Calculated properties

Crystal & Space group & Case & Method & Remark & Result \\
\hline
NbSe2 & P63/mmc & - & TPSS & - & density of states within about 0.4 eV of the Fermi energy 0.619 states/eV per atom \\
Ba$_3$MgFe$_2$O$_9$ & P-3m1 & v$_{Ba}$[0] defect (site 2 of 2), calculated in a cell of 30 atoms & DFT-PBEsol & doubtful: the moment doesn't fit the electron count, so bands are partly filled on this k-mesh & calculated max. energy gap near E$_F$ 0.630 eV; calculated energy of the lowest unoccupied state relative to the highest occupied state 0.000 eV \\